Compound  Space group  Theory  Magnetic moment per atom [μB/atom]
Rb3Au7  Cmmm, orthorhombic  r²SCAN  0.00